Zr₂Al₂O₇ (amorphous), reaction Zr-O + H2 → Zr-H + H-O of one molecule with one Zr-O bond, one representative 2.16 Å bond, the attacked zirconium having 6 O neighbours and the leaving O having 1 Al and 2 Zr neighbours at 117° and 125° from the bond, pre-reaction complex by r²SCAN+rVV10 (remark: a learned potential made the glass) => Bader charge of the attacked Zr 2.69 e, Bader charge of the leaving O -1.49 e, Bader charge of the molecule's attacking H 0.02 e, Bader charge of the transferred H -0.02 e